[HSE06 on r2SCAN geometries] a-In-Zn-O (cation ratio In:Zn = 1:5), O atom (bonded to 1 In and 3 Zn; 3.10 Å from the defect) at an O vacancy (charge +2; the missing O was bonded to 4 Zn; nearest metals Zn at 1.9 Å, Zn at 1.9 Å, Zn at 2.1 Å, Zn at 2.3 Å and Zn at 3.4 Å) (remark: such values missed their lab check; a learned potential made the glass; includes a lasting rearrangement of the glass; the sign means little, as η is near 1): ¹⁷O quadrupole coupling constant (C_Q) = 0.55 MHz
[LAK on r2SCAN geometries] amorphous In-Ga-Zn-O (In:Ga:Zn = 1:1:2), O atom (bonded to 1 In and 2 Zn; 3.04 Å from the defect) at interstitial H (charge +1; as a hydroxyl; nearest metals Ga at 2.5 Å, In at 2.6 Å, In at 2.7 Å, Ga at 2.9 Å and Zn at 3.0 Å) (remark: such values missed their lab check; a learned potential made the glass): ¹⁷O quadrupole coupling constant (C_Q) = 4.71 MHz
[HSE06 on r2SCAN geometries] a-Ga-Zn-O (cation ratio Ga:Zn = 1:2), O atom (bonded to 1 Ga and 3 Zn; 3.75 Å from the defect) at interstitial H (charge -1; as a hydroxyl; nearest metals Zn at 2.4 Å, Zn at 2.4 Å, Zn at 2.7 Å, Zn at 2.9 Å and Ga at 3.3 Å) (remark: such values missed their lab check; a learned potential made the glass; metals trap two of the electrons, and in HSE06 such forms are almost never as stable as charge +1; includes a lasting rearrangement of the glass; the sign means little, as η is near 1): ¹⁷O quadrupole coupling constant (C_Q) = -2.78 MHz
[DFT (r2SCAN)] am-Ga2O3, O atom (bonded to 3 Ga; 2.10 Å from the defect) at interstitial H (charge -1; as a hydroxyl; nearest metals Ga at 2.4 Å, Ga at 2.5 Å, Ga at 2.8 Å, Ga at 3.0 Å and Ga at 3.0 Å) (remark: such values missed their lab check; a learned potential made the glass; metals trap two of the electrons; includes a lasting rearrangement of the glass): ¹⁷O quadrupole coupling constant (C_Q) = 5.25 MHz, asymmetry parameter η of the electric field gradient tensor = 0.55
[LAK on r2SCAN geometries] amorphous In-Ga-Zn-O (In:Ga:Zn = 1:2:1), O atom (bonded to 2 In, 1 Ga and 1 Zn; to 2 In and 2 Ga without the defect; 3.01 Å from the defect) at an O vacancy holding two H (charge +2; as one H on metal and a hydroxyl; the missing O was bonded to 1 In, 1 Ga and 1 Zn; nearest metals Zn at 1.9 Å, Ga at 2.1 Å, In at 2.9 Å, Ga at 3.3 Å and Ga at 3.3 Å) (remark: such values missed their lab check; a learned potential made the glass): ¹⁷O quadrupole coupling constant (C_Q) = 2.97 MHz
[LAK on r2SCAN geometries] amorphous In-Ga-Zn-O (In:Ga:Zn = 3:1:1), O atom (bonded to 3 In and 1 Ga; 3.95 Å from the defect) at an O vacancy holding two H (charge 0; as two H on metals; the missing O was bonded to 2 In and 1 Ga; nearest metals In at 1.8 Å, Ga at 2.0 Å, In at 2.9 Å, Zn at 3.1 Å and In at 3.3 Å) (remark: such values missed their lab check; a learned potential made the glass; includes a lasting rearrangement of the glass): ¹⁷O quadrupole coupling constant (C_Q) = -2.22 MHz
[HSE06 on r2SCAN geometries] amorphous In-Ga-Zn-O (In:Ga:Zn = 1:3:6), O atom (bonded to 1 Ga and 2 Zn; 2.60 Å from the defect) at an O vacancy holding one H (charge -1; as H on metal; the missing O was bonded to 2 Ga and 2 Zn; nearest metals Zn at 1.8 Å, Zn at 2.2 Å, Ga at 2.7 Å, Ga at 3.1 Å and Ga at 3.4 Å) (remark: such values missed their lab check; a learned potential made the glass; it may ionize in a larger cell; metals trap two of the electrons, and in HSE06 such forms are almost never as stable as charge +1): ¹⁷O quadrupole coupling constant (C_Q) = 4.49 MHz
[DFT (r2SCAN)] a-Ga-Zn-O (cation ratio Ga:Zn = 2:1), O atom (bonded to 2 Ga and 1 Zn; 3.98 Å from the defect) at an O vacancy (charge 0; the missing O was bonded to 2 Ga and 1 Zn; nearest metals Ga at 1.2 Å, Ga at 1.5 Å, Zn at 2.7 Å, Ga at 3.5 Å and Zn at 3.6 Å) (remark: such values missed their lab check; a learned potential made the glass; includes a lasting rearrangement of the glass): ¹⁷O quadrupole coupling constant (C_Q) = 5.96 MHz, asymmetry parameter η of the electric field gradient tensor = 0.28
[DFT (r2SCAN)] amorphous In-Ga-Zn-O (In:Ga:Zn = 1:4:1), O atom (bonded to 1 In, 1 Ga and 1 Zn; 3.41 Å from the defect) at interstitial H (charge -1; as a hydroxyl; nearest metals Zn at 2.4 Å, Ga at 2.5 Å, In at 2.6 Å, Zn at 2.7 Å and Zn at 2.7 Å) (remark: such values missed their lab check; a learned potential made the glass; it may ionize in a larger cell; metals trap two of the electrons, and in HSE06 such forms are almost never as stable as charge +1): ¹⁷O quadrupole coupling constant (C_Q) = 4.77 MHz, asymmetry parameter η of the electric field gradient tensor = 0.43
[HSE06 on r2SCAN geometries] amorphous In-Ga-Zn-O (In:Ga:Zn = 2:1:2), O atom (bonded to 3 In and 1 Zn; 2.23 Å from the defect) at an O vacancy holding two H (charge +2; as one H on metal and a hydroxyl; the missing O was bonded to 2 In and 1 Zn; nearest metals In at 1.8 Å, Zn at 2.5 Å, Zn at 2.7 Å, In at 2.8 Å and Zn at 3.2 Å) (remark: such values missed their lab check; a learned potential made the glass; the structure isn't a minimum in HSE06; includes a lasting rearrangement of the glass): ¹⁷O quadrupole coupling constant (C_Q) = 2.47 MHz
[DFT (r2SCAN)] a-In-Zn-O (cation ratio In:Zn = 1:2), O atom (bonded to 2 In and 2 Zn; 3.33 Å from the defect) at interstitial H (charge -1; as H on metal; nearest metals Zn at 1.6 Å, Zn at 1.9 Å, In at 2.2 Å, Zn at 3.0 Å and In at 3.4 Å) (remark: such values missed their lab check; a learned potential made the glass; usually not the lowest form at this charge): ¹⁷O quadrupole coupling constant (C_Q) = 2.49 MHz, asymmetry parameter η of the electric field gradient tensor = 0.84
[DFT (r2SCAN)] amorphous In-Ga-Zn-O (In:Ga:Zn = 2:3:1), O atom (bonded to 2 In and 2 Ga at 1.88 to 2.29 Å), quenched structure 5, no defects (remark: such values missed their lab check; a learned potential made the glass): ¹⁷O quadrupole coupling constant (C_Q) = -2.70 MHz, asymmetry parameter η of the electric field gradient tensor = 0.71
[DFT (r2SCAN)] amorphous In-Ga-Zn-O (In:Ga:Zn = 4:1:1), O atom (bonded to 3 In; 2.63 Å from the defect) at interstitial H (charge -1; as H on metal; nearest metals In at 1.9 Å, In at 2.0 Å, In at 2.7 Å, In at 2.9 Å and In at 3.5 Å) (remark: such values missed their lab check; a learned potential made the glass; usually not the lowest form at this charge): ¹⁷O quadrupole coupling constant (C_Q) = 3.83 MHz, asymmetry parameter η of the electric field gradient tensor = 0.73
[DFT (r2SCAN)] a-Ga-Zn-O (cation ratio Ga:Zn = 5:1), O atom (bonded to 2 Ga and 1 Zn; 3.37 Å from the defect) at interstitial H (charge -1; as a hydroxyl; nearest metals Ga at 2.4 Å, Ga at 2.5 Å, Zn at 2.8 Å, Ga at 2.9 Å and Ga at 3.0 Å) (remark: such values missed their lab check; a learned potential made the glass; metals trap two of the electrons; includes a lasting rearrangement of the glass): ¹⁷O quadrupole coupling constant (C_Q) = 5.82 MHz, asymmetry parameter η of the electric field gradient tensor = 0.45
[DFT (r2SCAN)] amorphous In-Ga-Zn-O (In:Ga:Zn = 3:2:1), O atom (bonded to 2 In, 1 Ga and 1 Zn; 2.46 Å from the defect) at an O vacancy with two H 2.1 and 4.1 Å away (charge +2; as one H on metal and a hydroxyl; the missing O was bonded to 1 In and 2 Ga; the metals nearest to the vacant site are Ga at 2.4 Å, In at 2.5 Å, Ga at 2.6 Å, In at 3.2 Å and In at 3.3 Å) (remark: such values missed their lab check; a learned potential made the glass): ¹⁷O quadrupole coupling constant (C_Q) = -3.86 MHz, asymmetry parameter η of the electric field gradient tensor = 0.69
[HSE06 on r2SCAN geometries] amorphous In2O3, O atom (bonded to 4 In; 2.94 Å from the defect) at an O vacancy holding one H (charge +1; as H on metal; the missing O was bonded to 4 In; nearest metals In at 1.9 Å, In at 2.2 Å, In at 2.2 Å, In at 2.7 Å and In at 3.4 Å) (remark: such values missed their lab check; a learned potential made the glass): ¹⁷O quadrupole coupling constant (C_Q) = -1.15 MHz